{"formula": "bare (10-10) face of GaN", "case": "surface N atom (bonded to 3 Ga, and to Ti of the adsorbate; 0.1 Å below the adsorbate-free surface's top heavy atom; one of 2 alike) beside intact adsorbed TiCl4, surface coverage 1.01 nm⁻²", "xc": "HSE06 ΔSCF on r²SCAN+rVV10 geometries", "remark": "its lab check passed, but had no case like this; partly dissociated, with a bond stretched by over 18%", "N 1s BE (vs. E_vac of the adsorbate-free surface, one-point calibration to experiment) [eV]": 401.94, "N 1s binding energy shift relative to the substrate peak [eV]": 0.15}
{"formula": "cubic RuTi", "sg": "Pm-3m, cubic", "case": "Li incorporated on the Ru sublattice", "xc": "RPBE on r²SCAN geometries", "remark": "not checked against measurements", "heat of solution of lithium (references: bulk Li and bulk Ru) [eV]": 1.78}
{"formula": "cubic AuAl2", "sg": "Fm-3m, cubic", "case": "S interstitial defect, most stable, S-for-Au kick-out, S surrounded by 4 Al, host Au relaxed off lattice sites, μ_S from H2S with loss of H2", "xc": "RPBE on rescaled r²SCAN geometries", "remark": "not checked against measurements; the lowest interstitial has a host atom off its site, which may take a high barrier to reach; in the undisturbed crystal it would dissolve less, bind to vacancies more strongly and perhaps move faster", "solution energy without ZPE correction [eV]": 2.16, "ZPE-corrected solution energy (ZPE from r2SCAN) [eV]": 2.06}
{"formula": "an O vacancy near the interface of amorphous SiO2 on amorphous InGaZnO4", "case": "2.2 Å into the amorphous InGaZnO4 from interface 2", "xc": "TASK", "remark": "one site in one model; a metastable level in HSE06; the glass itself may hold the carrier; includes a wider rearrangement of the stack; an unsure charge correction; a lower structure may be missing; the same calculation in HSE06 missed its lab check", "+2/+1 CTL referenced to the VBM of amorphous InGaZnO4 [eV]": 2.45}
{"formula": "wurtzite AlN", "case": "Os incorporated on the Al sublattice, charge -1, spin 1, about C3v symmetry, nucleus: N with 4 Al at 1.88 to 1.90 Å, 3.61 Å from the atom with the most spin, mean of 3 alike", "xc": "HSE", "¹⁴N A-tensor eigenvalue of smallest magnitude [MHz]": 0.86, "¹⁴N principal hyperfine coupling constant (middle by magnitude) [MHz]": 0.97, "largest-magnitude principal component of the nitrogen-14 hyperfine interaction [MHz]": 1.61, "part of the ¹⁴N hyperfine constant a_iso due to core-electron spin polarization [MHz]": -0.13}
{"formula": "O vacancy with added Cl near the SiO2/Si(001) interface (model 2)", "case": "in the silicon, 0.8 Å away from interface 1", "xc": "r²SCAN", "remark": "one site in one model; shallow levels aren't counted; the passivant doesn't stay bonded at the defect", "thermodynamically stable charge state with the Fermi level at the Si valence band maximum [e]": 1, "equilibrium charge state at E_F = E_C in Si [e]": -1}
{"formula": "atomic H adsorbed on Ru(0001) precovered with 1.9 cod per nm²", "case": "1.59 nm² cell, cod: 1,5-cyclooctadiene", "xc": "RPBE//rev-vdW-DF2", "remark": "the same calculation in rev-vdW-DF2 missed its lab check on clean surfaces", "ΔE_f (vs. H2(g)) [eV]": -0.37}
{"formula": "Hf(OH)3-NHHf(OH)3 + HF/H3O⁺ reaction (aq, Hf–N cleavage, cluster model of oxidized Hf nitride surface)", "case": "via initial addition of the incoming ligand to the metal, 1 M etchant as a preformed complex, 3 added explicit waters", "xc": "ωB97M-V/SMD//B3LYP-D4", "remark": "this method missed its lab check; includes the metal's uptake of water; the metal may hold too few waters; forms with a further bridge, which can be much lower, were left out", "electronic energy of the reactant complex relative to the isolated reactants [kJ mol⁻¹]": -315.5, "electronic energy of transition state 1 (hafnium–fluorine bond formation) referenced to the infinitely separated reactants [kJ mol⁻¹]": -293.8, "relative electronic energy of transition state 2 (Hf-N scission and H transfer, separated reactants as zero) [kJ mol⁻¹]": -302.4}
{"formula": "(-111) face of monoclinic-phase HfO2 hydroxylated to 2.3 terminal and 2.3 bridging OH nm⁻² with 2.3 coadsorbed H2O nm⁻²", "case": "C atom (in C5HF6O2; bonded to O and 2 C; one of 2 alike) of reacted hexafluoroacetylacetone (enol) (split into C5HF6O2 (on Hf) and H (on O)), surface coverage 0.76 nm⁻²", "xc": "r²SCAN ΔSCF on r²SCAN+rVV10 geometries", "remark": "not checked against measurements; other products may be lower; less sure, as electrons probably drifted into a level that the hole pulls down", "core-level C 1s binding-energy shift (relative to C bonded to O and 2 C in gaseous Hhfac, a mean over 2 such atoms) [eV]": -1.95, "final-state (screening) part of the C 1s shift (relative to C bonded to O and 2 C in gaseous Hhfac, a mean over 2 such atoms) [eV]": -1.30}
{"formula": "BPSG with an atomic ratio B:P:Si = 3:2:14 (modeled as Si28B6P4O75)", "case": "reaction Si-O + CH3OH → Si-OCH3 + H-O of one molecule with one Si-O bond, one 1.6 Å bond taken as typical, in a 138° Si–O–Si linkage with 4 O on the attacked Si and 2 Si on the leaving-group O, once the product has formed", "xc": "r²SCAN+rVV10", "remark": "the glass is a bond-switching model", "attacked-Si Bader charge [e]": 3.25, "net atomic charge of the leaving O from Bader analysis [e]": -1.51, "net Bader charge on the reacting molecule's O [e]": -1.39, "QTAIM charge of the transferred H atom [e]": 0.70}
{"formula": "the gas-phase dissociative ionization e⁻ + Si(OH)(OMe)3 → Si(OH)(OMe)2⁺ + OCH3 + 2 e⁻", "xc": "CCSD(T)//ωB97X-D3(BJ)", "remark": "not checked against measurements", "reaction threshold energy from thermochemistry at 0 K [eV]": 11.65}
{"formula": "a-InGaO (In:Ga = 2:1)", "case": "O atom (bonded to 3 In and 1 Ga; 2.82 Å from the defect) at an O vacancy (charge +2; the missing O was bonded to 1 In and 2 Ga; nearest metals Ga at 2.6 Å, In at 2.7 Å, In at 2.9 Å, Ga at 2.9 Å and Ga at 3.5 Å)", "xc": "LAK on r²SCAN geometries", "remark": "such values missed their lab check; a learned potential made the glass; includes a lasting rearrangement of the glass", "C_Q(¹⁷O) [MHz]": 3.40}
{"formula": "N-covered Al(100) at a coverage of 6.3 N atoms/nm², starting from the clean surface", "case": "lateral cell area of 1.27 nm²", "xc": "r²SCAN+rVV10", "remark": "a rebuilt layer, which a real surface needn't reach; from a provisional projection", "avg. ICOHP (Al–Al back bonds, intact), before modification, surface Al binding 1 added N [eV]": -1.84, "mean ICOHP of remaining aluminum–aluminum back bonds after the modification at surface Al attached to 1 added N [eV]": -1.59}
{"formula": "amorphous In-Ga-Zn oxide (In:Ga:Zn = 1:3:6)", "case": "Zn atom (bonded to 4 O; 3.70 Å from the defect) at interstitial H (charge +1; as a hydroxyl; nearest metals Zn at 2.5 Å, Zn at 2.5 Å, Zn at 2.6 Å, Ga at 3.1 Å and In at 3.6 Å)", "xc": "r²SCAN", "remark": "such values missed their lab check; a learned potential made the glass; includes a lasting rearrangement of the glass", "zinc-67 quadrupolar coupling C_Q [MHz]": 28.8, "asymmetry parameter η of the electric field gradient tensor": 0.26}
{"formula": "amorphous In-Ga-Zn-O (In:Ga:Zn = 3:1:1)", "case": "O atom (bonded to 1 In, 1 Ga and 1 Zn; to 3 In and 1 Ga without the defect; 3.30 Å from the defect) at interstitial H (charge -1; as a hydroxyl; nearest metals Ga at 2.4 Å, Ga at 2.4 Å, In at 3.0 Å, In at 3.0 Å and Zn at 3.3 Å)", "xc": "r²SCAN", "remark": "such values missed their lab check; a learned potential made the glass; metals trap two of the electrons, and in HSE06 such forms are almost never as stable as charge +1; includes a lasting rearrangement of the glass", "C_Q(¹⁷O) [MHz]": 5.55, "asymmetry parameter η of the electric field gradient tensor": 0.39}
{"formula": "nitrided SiO2 on the (11-20) face of 4H-SiC", "case": "interstitial H (charge +1; 3.1 Å into the amorphous SiO2 from the interface; nearest its centre are H at 0.0 Å, O at 1.0 Å and Si at 2.3 Å) in a stack", "xc": "PBEsol on HSE06 geometries", "remark": "atoms' shifts narrowly missed their lab check; one small model of the interface", "defect-induced initial-state O 1s CLS of a single atom at 1.0 Å from the centre of the defect [eV]": 3.79, "defect-induced initial-state Si 2p CLS of a single atom at 2.3 Å from the centre of the defect [eV]": 1.61, "defect-induced initial-state O 1s CLS of a single atom at 2.4 Å from the centre of the defect [eV]": 1.03, "defect-induced initial-state Si 2p CLS of a single atom at 2.4 Å from the centre of the defect [eV]": 1.68, "defect-induced initial-state O 1s CLS of a single atom at 2.7 Å from the centre of the defect [eV]": 0.91, "defect-induced initial-state O 1s CLS of a single atom at 2.8 Å from the centre of the defect [eV]": 1.08}
{"formula": "amorphous SiO2 with 4.1 F per nm²", "case": "N atom (bonded to H, C and N) of intact adsorbed 1,2,4-triazole, coverage 0.69 per nm²", "xc": "HSE06 ΔSCF on r²SCAN+rVV10 geometries", "remark": "its lab check passed, but had no case like this; one small patch, and a learned potential made the glass; the surface is metastable, as it has a lower form", "N 1s BE (vs. E_vac of the adsorbate-free surface, one-point calibration to experiment) [eV]": 408.56}
{"formula": "hexagonal La2O3", "sg": "P-3m1", "case": "Ni on La's site, net spin 5 μB at charge +2 and 4 μB at charge +1", "xc": "HISS", "remark": "the same atoms are lower as another defect; the spin is unsure; the host also self-traps holes; such values missed their lab check", "vertical photoionisation energy for hole release from charge state +2 [eV]": 2.39}
{"formula": "β-Si3N4(0001) with 6.0 NH2 and 6.0 NH per nm²", "case": "reaction N-H* + AlH3(NMe3) → N-AlH2(NMe3)* + H2 (first ligand exchange), 1.50 nm² cell", "xc": "HSE06-D3(BJ)//r²SCAN+rVV10", "remark": "r2SCAN+rVV10 missed its lab check on barriers", "activation energy from the adsorbed state [eV]": 1.13, "transition-state energy relative to the separated reactants [eV]": 0.24, "ΔE‡_rev (adsorbed products → TS) [eV]": 1.41}
{"formula": "gaseous IF7", "case": "name: iodine heptafluoride", "xc": "binary-encounter-Bethe (BEB) theory on G0W0 levels//ωB97X-D3(BJ)", "remark": "not checked against measurements", "electron-impact total ionization cross section (TICS) at 200 eV [Å²]": 10.7, "electron-impact total ionization cross section (TICS) at 500 eV [Å²]": 7.18, "electron-impact total ionization cross section (TICS) at 1000 eV [Å²]": 4.60}
{"formula": "interstitial H near the interface of amorphous Al2O3 on SnO(001)", "case": "0.0 Å into the SnO from interface 1, bonded to 1 O at charge +1, bonded to 1 Sn at charge -1, Fermi level at the VBM of SnO, against H2 molecules", "xc": "r²SCAN+rVV10", "remark": "one site in one model; its depth differs with its charge; not checked against measurements", "E_f (q = +1) [eV]": -1.07}
{"formula": "gaseous Mo(SiBrF2)Br3", "xc": "ωB97M-V//ωB97X-D3(BJ)", "remark": "the singlet is spin-contaminated, so the true gap may be twice this", "ΔE(triplet → singlet) [kJ mol⁻¹]": 37.1}
{"formula": "Rh(hfac)(CO)2 adsorbed on Rh(211) precovered with 1.1 hfac per nm²", "case": "1.78 nm² cell, hfac: hexafluoroacetylacetonate", "xc": "RPBE//rev-vdW-DF2", "remark": "the same calculation in rev-vdW-DF2 missed its lab check on clean surfaces", "adsorbate binding energy (negative = attractive) [eV]": 0.66}
{"formula": "H-decorated O vacancy near the interface of amorphous Al2O3 on amorphous InGaZnO4", "case": "z = 2.5 Å into amorphous InGaZnO4, with z = 0 at interface 2", "xc": "HISS", "remark": "one site in one model; the defect moves or rebonds away from this site; a lower state of another sort isn't counted; a lower structure may be missing; the passivant doesn't stay bonded at the defect; includes a wider rearrangement of the stack; not checked against measurements", "hydrogen binding energy (positive when bound, relative to the free atom) for E_F at the top of the valence band of amorphous InGaZnO4 [eV]": 5.56, "binding energy with respect to atomic H (positive = exothermic binding) at E_F = E_V + E_g/2 of amorphous InGaZnO4 [eV]": 3.78}